Calculated properties

Formula	Case	Method	Remark	Result
reaction MoCp2* + O* → Mo(cyclo[CCHCHCHCH])(Cp)* + OH* on Mo(111)	-	harmonic transition-state theory on RPBE//rev-vdW-DF2	a lower minimum than the products' lies just after the saddle	log10 of the reverse rate constant in s⁻¹ at 300 °C, per site at unit coverages 7.1
reaction iPr-dad* → 2 CH3CH(CH3)NCH* on Ni/Si-terminated NiSi(111)	iPr-dad: 1,4-diisopropyl-1,4-diazabutadiene	harmonic transition-state theory on optB88-vdW//rev-vdW-DF2	the same calculation in rev-vdW-DF2 missed its lab check on barriers; the barrier may be too low, as DFT didn't follow the whole path	log10 of the reverse rate constant in s⁻¹ at 300 °C, per site at unit coverages 6.5; log10 of the reaction probability per gas-surface collision at 300 °C 0.0
Al(acac)I* → AlI* + acac* on the Al/Rh-terminated RhAl(110) surface	acac: acetylacetonate	harmonic transition-state theory on optB88-vdW//rev-vdW-DF2	the same calculation in rev-vdW-DF2 missed its lab check on barriers	log10 of the reverse rate constant in s⁻¹ at 300 °C, per site at unit coverages 10.9
elementary step NH₃* + Br* ⟶ NH₂* + HBr* on Al-terminated γ-phase TiAl(110)	-	harmonic transition-state theory on rev-vdW-DF2	this method missed its lab check on barriers	log10 of the reverse rate constant in s⁻¹ at 300 °C, per site at unit coverages 8.4
surface reaction SiCl_ad → Cl_ad + Si_ad on the Ni termination of δ-Ni₂Si(100) (unit cell with b < a < c)	-	harmonic transition-state theory on optB88-vdW//rev-vdW-DF2	the same calculation in rev-vdW-DF2 missed its lab check on barriers; the surface itself rearranges; the saddle is mainly another motion than the bond's breaking	log10 of the reverse rate constant in s⁻¹ at 300 °C, per site at unit coverages 8.2
the reaction Al(Me-amd)(CH3)2* → Al(Me-amd)(CH3)* + CH3* on Al/Co-terminated CoAl(110)	Me-amd: N,N'-dimethylacetamidinate	harmonic transition-state theory on RPBE//rev-vdW-DF2	-	log10 of the reverse rate constant in s⁻¹ at 300 °C, per site at unit coverages 7.0; log10 of the reaction probability per gas-surface collision at 300 °C -9.3
reaction Al(CH3CH(CH2)CH3)3* → Al(CH3CH(CH2)CH3)2* + CH3CH(CH2)CH3* on Al-terminated θ-CuAl2(001)	-	harmonic transition-state theory on RPBE//rev-vdW-DF2	no saddle, as the path falls straight to the products	log10 of the reverse rate constant in s⁻¹ at 300 °C, per site at unit coverages 4.1; log10 of the reaction probability per gas-surface collision at 300 °C -12.1
reaction Ru(chd)(CO)3* → Ru(chd)(CO)2* + CO* on Al-terminated RuAl(100)	chd: 1,3-cyclohexadiene	harmonic transition-state theory on rev-vdW-DF2	this method missed its lab check on barriers; DFT didn't follow the whole path	log10 of the reverse rate constant in s⁻¹ at 300 °C, per site at unit coverages -4.0; log10 of the reaction probability per gas-surface collision at 300 °C -0.1